According to r²SCAN+rVV10, monoclinic (P21/c) HfO2 with Y on 6.25% of the cation sites and Mo on 3.12% of the cation sites (stress-free, one quasi-random Hf29Y2MoO64 cell) has an average transverse effective charge Z*_T of Y of 3.96 e, an average transverse effective charge Z*_T of Hf of 5.17 e, an average transverse effective charge Z*_T of Mo of 6.23 e and an average transverse effective charge Z*_T of O of -2.56 e.